1. HfTaSi4 (Amm2): PBEsol crystallographic density D_x 8.513 g/cc, mean nearest-neighbour (NN) spacing 2.542 Å, unit-cell parameter a 3.627 Å, cell length b 3.609 Å, length of lattice vector c 14.06 Å, ⟨d_NN⟩ (Hf site, 10-fold coordination) 2.756 Å
2. HgSnSTe (No. 123): r2SCAN crystallographic density D_x 7.426 g/cc, mean nearest-neighbour (NN) spacing 2.845 Å, unit-cell parameter a 4.339 Å, length of lattice vector c 5.690 Å, ⟨d_NN⟩ (Hg site, 6-fold coordination) 2.994 Å
3. CuPt (No. 221): PBE crystallographic density D_x 15.55 g/cc, mean nearest-neighbour (NN) spacing 2.618 Å, unit-cell parameter a 3.023 Å, shortest Pt–X distance (X any atom) 2.618 Å [measured: CuPt (hongshiite, R-3m): density 15.75 g/cm³]
4. TiWSe₅ (No. 107): PBE crystallographic density D_x 3.916 g/cc, mean nearest-neighbour (NN) spacing 2.398 Å, unit-cell parameter a 6.696 Å, length of lattice vector c 11.85 Å, ⟨d_NN⟩ (Ti site, 5-fold coordination) 2.440 Å
5. Li₅TaSe₅ (No. 12): PBE crystallographic density D_x 4.273 g/cc, mean nearest-neighbour (NN) spacing 2.570 Å, unit-cell parameter a 12.93 Å, cell length b 5.081 Å, length of lattice vector c 7.624 Å, β (conventional cell) 108.6 deg
6. NaSc₂NbO₆ (No. 99): PBE crystallographic density D_x 3.791 g/cc, mean nearest-neighbour (NN) spacing 2.017 Å, unit-cell parameter a 3.870 Å, length of lattice vector c 8.826 Å, avg. 1NN shell distance (Sc site) 2.089 Å
7. CdPtSe₂ (No. 164): PBE crystallographic density D_x 7.474 g/cc, mean nearest-neighbour (NN) spacing 2.813 Å, unit-cell parameter a 3.740 Å, length of lattice vector c 8.538 Å, ⟨d_NN⟩ (Cd site, 8-fold coordination) 3.671 Å
8. VReS₂Se₂ (No. 156): PBE+D3(BJ) crystallographic density D_x 7.260 g/cc, mean nearest-neighbour (NN) spacing 2.403 Å, unit-cell parameter a 3.201 Å, length of lattice vector c 11.84 Å, ⟨d_NN⟩ (V site, 6-fold coordination) 2.396 Å
9. Cs2LiLuCl6 (Fm-3m): PBE crystallographic density D_x 3.763 g/cc, mean nearest-neighbour (NN) spacing 2.825 Å, unit-cell parameter a 10.53 Å, ⟨d_NN⟩ (Lu site, 6-fold coordination) 2.591 Å [measured: a = 10.409 Å (elpasolite)]
10. Mo₂S₃Te (No. 44): PBE+D3(BJ) crystallographic density D_x 6.003 g/cc, mean nearest-neighbour (NN) spacing 2.450 Å, unit-cell parameter a 3.229 Å, cell length b 25.65 Å, length of lattice vector c 5.553 Å, ⟨d_NN⟩ (Mo site, 6-fold coordination) 2.481 Å
11. InAs (P63/mmc): PBEsol crystallographic density D_x 6.885 g/cc, mean nearest-neighbour (NN) spacing 2.841 Å, unit-cell parameter a 3.941 Å, length of lattice vector c 6.805 Å, ⟨d_NN⟩ (In site, 6-fold coordination) 2.841 Å [measured: InAs (F-43m): density 5.67 g/cm³]
12. Cd₂SSe (No. 12): PBEsol crystallographic density D_x 6.653 g/cc, mean nearest-neighbour (NN) spacing 2.671 Å, unit-cell parameter a 12.92 Å, cell length b 3.892 Å, length of lattice vector c 6.776 Å, β (conventional cell) 100.3 deg
13. InAuS (No. 28): rVV10 crystallographic density D_x 6.895 g/cc, mean nearest-neighbour (NN) spacing 2.439 Å, ⟨d_NN⟩ (Au site, 2-fold coordination) 2.331 Å
14. KZn₂Ga (No. 216): PBEsol crystallographic density D_x 4.811 g/cc, mean nearest-neighbour (NN) spacing 2.995 Å, unit-cell parameter a 6.916 Å, ⟨d_NN⟩ (Zn site, 8-fold coordination) 2.995 Å
15. In2AlPSb2 (Imm2): PBEsol crystallographic density D_x 5.008 g/cc, mean nearest-neighbour (NN) spacing 2.625 Å, unit-cell parameter a 4.339 Å, cell length b 4.388 Å, length of lattice vector c 18.50 Å, ⟨d_NN⟩ (P site, 4-fold coordination) 2.538 Å
16. InS (No. 140): PBEsol crystallographic density D_x 5.049 g/cc, mean nearest-neighbour (NN) spacing 2.686 Å, unit-cell parameter a 7.685 Å, length of lattice vector c 6.544 Å, ⟨d_NN⟩ (S site, 2-fold coordination) 2.491 Å [measured: InS (orthorhombic, Pnnm): density 5.2 g/cm³ (298 K)]
17. NbWO₄ (No. 65): PBE crystallographic density D_x 8.094 g/cc, mean nearest-neighbour (NN) spacing 2.009 Å, unit-cell parameter a 7.037 Å, cell length b 7.101 Å, length of lattice vector c 2.798 Å, ⟨d_NN⟩ (W site, 6-fold coordination) 2.027 Å
18. rock-salt SiC (Fm-3m): rev-vdW-DF2 crystallographic density D_x 3.994 g/cc, mean nearest-neighbour (NN) spacing 2.028 Å, unit-cell parameter a 4.055 Å, shortest Si–X distance (X any atom) 2.028 Å [measured: SiC (phase not stated): density 3200 kg/m³ (filament)]
19. Cs2ZnS2O6 (R-3m): PBEsol crystallographic density D_x 4.498 g/cc, mean nearest-neighbour (NN) spacing 1.875 Å, unit-cell parameter a 5.410 Å, length of lattice vector c 21.47 Å, ⟨d_NN⟩ (Zn site, 6-fold coordination) 2.158 Å
20. TiRuWN₃ (No. 6): r2SCAN crystallographic density D_x 10.17 g/cc, mean nearest-neighbour (NN) spacing 2.055 Å, unit-cell parameter a 5.630 Å, cell length b 2.861 Å, length of lattice vector c 7.680 Å, β (conventional cell) 98.47 deg
21. Cs2LiGaCl6 (R-3m): PBEsol crystallographic density D_x 3.561 g/cc, mean nearest-neighbour (NN) spacing 2.636 Å, unit-cell parameter a 7.143 Å, length of lattice vector c 35.15 Å, ⟨d_NN⟩ (Ga site, 6-fold coordination) 2.383 Å
22. Ni3AgCu2Ge2 (Pmm2): PBE crystallographic density D_x 8.856 g/cc, mean nearest-neighbour (NN) spacing 2.532 Å, unit-cell parameter a 4.116 Å, cell length b 5.495 Å, length of lattice vector c 4.611 Å, ⟨d_NN⟩ (Ge site, 12-fold coordination) 2.651 Å
23. HfTaO₄ (No. 115): PBEsol crystallographic density D_x 11.13 g/cc, mean nearest-neighbour (NN) spacing 2.060 Å, unit-cell parameter a 3.549 Å, length of lattice vector c 5.015 Å, ⟨d_NN⟩ (Ta site, 4-fold coordination) 2.048 Å
24. Si (Ia-3), +2% biaxial strain in the (001) plane: PBE crystallographic density D_x 2.453 g/cc, mean nearest-neighbour (NN) spacing 2.347 Å, shortest Si nearest-neighbour distance 2.347 Å, distance from silicon to the furthest atom in its first coordination sphere 2.433 Å, lattice strain Δd/d_0 of the (001) planes -1.033 % [measured: Si (Si-III (gamma), cubic, Ia-3): density 2.559 g/cm³ (metastable, after pressure release)]